Calculated properties

Calculations on N on O's site next to N on O's site in ZrSiO4 (I41/amd) (charge -1, spin 1/2, about C1 symmetry, nucleus: O with 1 Si at 1.63 Å and 2 Zr at 2.13 to 2.26 Å, 2.81 Å from the atom with the most spin) with r2SCAN on HSE06 geometries (remark: this charge is never the stable one; in a test radical the isotropic part was over 25% off the all-electron value) yield an a_iso(¹⁷O) of -4.08 MHz and an anisotropic ¹⁷O hyperfine coupling constant b (A∥ = a + 2b) of -3.12 MHz.
Calculations on a loss peak (mostly the O-H stretch of hydrogen-bonded OH bonded to Si; the lower in wavenumber of 2 such) in the infrared difference spectrum (after less before, reacting groups only, field normal to the surface, 20 cm-1 line width) of the step Hf-O-H* + ZnEt2 → Hf-O-ZnEt* + C2H6 (earlier: HfCl4 binds at O-H and loses Cl as HCl, then H2O replaces the grafted group's Cl with OH, releasing HCl (three times)) on α-cristobalite SiO2(101) surface with 4.9 single silanol groups per nm² (computational cell 1.6 nm² in area) with r2SCAN+rVV10 (remark: not checked against measurements; the product may have lower forms) yield an IR band strength lost per cell, taken as that of one line with the same peak amplitude of 67 km/mol.
Calculations on (111) cleavage with Si replacing Co atoms at the fracture plane in CoSi2 (Fm-3m) (fluorite (C1) lattice, Si areal density 2.05 nm⁻², i.e. 1 Si per 4 in-plane primitive cells, charge-neutral supercell, cut between planes spaced 1.53 Å, both fracture surfaces Si-terminated) with DFT (r2SCAN) yield an unrelaxed E_sep (opening δ = 0.25 Å) of 0.391 J/m², an unrelaxed E_sep (opening δ = 0.45 Å) of 0.963 J/m², an unrelaxed E_sep (opening δ = 0.65 Å) of 1.538 J/m², an unrelaxed E_sep (opening δ = 0.9 Å) of 2.133 J/m², an unrelaxed E_sep (opening δ = 1.4 Å) of 2.776 J/m² and an unrelaxed E_sep (opening δ = 2.2 Å) of 3.063 J/m².
Calculations on the reaction NH2* → NH* + H* (decomposition of an adsorbed fragment; the group's H moves to a surface C atom that is bonded to its site) at the two atoms of one dimer (C-NH2 and bare C) on otherwise H-covered diamond(001)-2×1 (1.01 nm² cell) with transition-state theory on ωB97M-V//r2SCAN+rVV10 with a CCSD(T) cluster correction (remark: r2SCAN+rVV10 missed its lab check on barriers) yield a decadic logarithm of the kinetic constant in 1/s from the starting configuration of the reaction path at 700 °C of 5.1, a decadic logarithm of the kinetic constant in 1/s from the starting configuration of the reaction path at 900 °C of 6.5 and a decadic logarithm of the kinetic constant in 1/s from the starting configuration of the reaction path at 1100 °C of 7.5.